{"compound": "TiNb4WC4", "space_group": "#2", "system": "Sc-for-Ti substitution, sublattice concentration 1/4", "method": "DFT-HSE06", "density of electronic states g(E) within roughly 0.4 eV on either side of the Fermi level [states/eV per atom]": 0.288}
{"compound": "Ta4FeP", "space_group": "#124", "system": "neutral Fe monovacancy, periodic cell with 24 atoms", "method": "DFT-PBEsol", "density of electronic states g(E) within roughly 0.4 eV on either side of the Fermi level [states/eV per atom]": 0.862}